formula & method & mass per unit volume [g cm⁻³] & decomposition energy ΔE$_{d}$ (compound minus competing phases) [meV/atom] & atomization energy per atom [eV per atom] \\
\hline
wurtzite-derived Mg$_{2}$SbN$_{3}$ & r²SCAN & 4.35 & -14 & 3.92 \\